Computed values

[TM] Sc6P3TeSe2 (C2/m): electronic density of states near the Fermi level (within about 0.4 eV) = 0.394 states/eV per atom
[DFT (LDA)] MoW2RuCN (Imm2): electronic density of states near the Fermi level (within about 0.4 eV) = 0.601 states/eV per atom
[TM] monoclinic Nb3SeTe8 (No. 12), applied [100]–[010] shear of +2.25%: electronic density of states near the Fermi level (within about 0.4 eV) = 0.675 states/eV per atom
[DFT-r2SCAN] Mg2OsRuO8 (P2): electronic density of states near the Fermi level (within about 0.4 eV) = 0.305 states/eV per atom, spin polarization near EF = -27.21 %, Γ-point frequency of the computational cell's topmost phonon branch = 844.8 cm⁻¹, maximum spin magnetic moment on a single atom = 1.419 μB, mixing energy relative to MgRuO4 and MgOsO4 in the P2/c structure = -59.65 meV atom⁻¹
[DFT (LDA)] Rh3NiAl2 (P4/mmm): electronic density of states near the Fermi level (within about 0.4 eV) = 0.915 states/eV per atom, spin polarization near EF = -43.43 %, maximum spin magnetic moment on a single atom = 0.845 μB
[DFT-HSE06] trigonal V5HfC3N3 (No. 156): electronic density of states near the Fermi level (within about 0.4 eV) = 0.331 states/eV per atom
[GFN1-xTB (tight binding)] monoclinic Mo2TiZrS8 (No. 8) (remark: doubtful: it relaxed to a cell whose proportions differ from the given one's by over 8%): electronic density of states near the Fermi level (within about 0.4 eV) = 0.706 states/eV per atom, polycrystalline shear modulus in the Voigt-Reuss-Hill approximation = 17.14 GPa, Young's modulus (Voigt–Reuss–Hill average) = 46.04 GPa, Γ-point frequency of the computational cell's topmost phonon branch = 355.8 cm⁻¹, mixing energy relative to TiMoS4 and ZrMoS4 in the Pm structure = -5.472 meV atom⁻¹, Poisson's ratio (Voigt–Reuss–Hill average) = 0.343
[DFT-PBEsol] orthorhombic NiMnO2 (No. 65), in the unit cell of MgNiO2: electronic density of states near the Fermi level (within about 0.4 eV) = 0.603 states/eV per atom, spin polarization near EF = 15.46 %, Γ-point frequency of the computational cell's topmost phonon branch = 463.5 cm⁻¹, maximum spin magnetic moment on a single atom = 3.727 μB
[BEEF-vdW] Cd3Ga3Bi3SeS2 (Cm): electronic density of states near the Fermi level (within about 0.4 eV) = 0.076 states/eV per atom
[DFT-r2SCAN] tetragonal Mo4Nb5Ta3 (No. 139): electronic density of states near the Fermi level (within about 0.4 eV) = 0.924 states/eV per atom, Γ-point frequency of the computational cell's topmost phonon branch = 245.7 cm⁻¹, mixing energy relative to Ta2Mo and Nb2Mo in the P4/mmm structure = 3.823 meV atom⁻¹
[vdW-DF3-opt2] monoclinic TaHf2N3 (No. 12): electronic density of states near the Fermi level (within about 0.4 eV) = 0.332 states/eV per atom
[PBEsol+SOC] orthorhombic NiMnBaSbAs (No. 20): electronic density of states near the Fermi level (within about 0.4 eV) = 0.686 states/eV per atom, maximum spin magnetic moment on a single atom = 3.055 μB, max. abs. orbital moment on a single atom = 0.021 μB
[DFT-r2SCAN] tetragonal ZnAlCu2Mg8 (No. 89): electronic density of states near the Fermi level (within about 0.4 eV) = 0.341 states/eV per atom, Γ-point frequency of the computational cell's topmost phonon branch = 310.0 cm⁻¹, mixing energy relative to Mg4CuZn and Mg4CuAl in the I422 structure = 1.071 meV atom⁻¹
[DFT-HSE06] tetragonal Al4Ga3InSr2Ba2 (No. 107): electronic density of states near the Fermi level (within about 0.4 eV) = 0.237 states/eV per atom
[vdW-DF2] cubic Ga4YSr (No. 216): electronic density of states near the Fermi level (within about 0.4 eV) = 0.581 states/eV per atom
[WC] orthorhombic ZnPt2Sc (No. 69): electronic density of states near the Fermi level (within about 0.4 eV) = 0.312 states/eV per atom
[TM] hexagonal Zr2TiN3 (No. 194): electronic density of states near the Fermi level (within about 0.4 eV) = 0.491 states/eV per atom
[DFT-HSE06] tetragonal Zr5HfN6 (No. 123): electronic density of states near the Fermi level (within about 0.4 eV) = 0.274 states/eV per atom
[DFT-r2SCAN] cubic V4SiS8 (No. 216): electronic density of states near the Fermi level (within about 0.4 eV) = 0.266 states/eV per atom, spin polarization near EF = -80.68 %, maximum spin magnetic moment on a single atom = 0.973 μB
[DFT-r2SCAN] TiAsSe (C2/m): electronic density of states near the Fermi level (within about 0.4 eV) = 0.213 states/eV per atom, Γ-point frequency of the computational cell's topmost phonon branch = 308.8 cm⁻¹
[DFT (LDA)] cubic InAlLa6C2 (No. 225): electronic density of states near the Fermi level (within about 0.4 eV) = 0.733 states/eV per atom
[r2SCAN+D3(BJ)-ATM] orthorhombic Cu2GeS3 (No. 44): electronic density of states near the Fermi level (within about 0.4 eV) = 0.103 states/eV per atom
[DFT-r2SCAN] tetragonal Pt7Mn (No. 139): electronic density of states near the Fermi level (within about 0.4 eV) = 0.999 states/eV per atom, maximum spin magnetic moment on a single atom = 4.273 μB
[DFT-HSE06] AuAg2In (F222): electronic density of states near the Fermi level (within about 0.4 eV) = 0.257 states/eV per atom
[DFT-HSE06] cubic HfPd3 (No. 221) (remark: doubtful: the average over energy may be far from the value at the Fermi level itself, and can even change the other way): electronic density of states near the Fermi level (within about 0.4 eV) = 0.224 states/eV per atom
[rSCAN] SiGeC2 (Ama2): electronic density of states near the Fermi level (within about 0.4 eV) = 0.270 states/eV per atom
[GFN1-xTB (tight binding)] rhombohedral Ge2Si3C2 (No. 160), under 4 GPa pressure: electronic density of states near the Fermi level (within about 0.4 eV) = 0.145 states/eV per atom
[r2SCAN+rVV10] AgPd (P4/nmm), 4 + 4 superlattice: electronic density of states near the Fermi level (within about 0.4 eV) = 0.839 states/eV per atom
[DFT (LDA)] tetragonal AlMoTa2N2 (No. 129): electronic density of states near the Fermi level (within about 0.4 eV) = 0.316 states/eV per atom
[DFT-HSE06] monoclinic Al3Ga2O8 (No. 12), ε_biax = -1% in the (010) plane: electronic density of states near the Fermi level (within about 0.4 eV) = 0.273 states/eV per atom, elastic strain energy = 2.202 meV atom⁻¹, average in-plane stress (tensile positive) = -3.760 GPa
[rVV10] monoclinic Nb2S3O (No. 6): electronic density of states near the Fermi level (within about 0.4 eV) = 0.515 states/eV per atom, polycrystalline shear modulus in the Voigt-Reuss-Hill approximation = 26.10 GPa, Young's modulus (Voigt–Reuss–Hill average) = 66.95 GPa, Γ-point frequency of the computational cell's topmost phonon branch = 505.4 cm⁻¹, Poisson's ratio (Voigt–Reuss–Hill average) = 0.282
[DFT-HSE06] V2Pd8NiRu (C2/m), +2.4% uniaxial strain along [010], other dimensions held: electronic density of states near the Fermi level (within about 0.4 eV) = 0.715 states/eV per atom, elastic strain energy = 7.141 meV atom⁻¹, tension-positive uniaxial stress = 6.448 GPa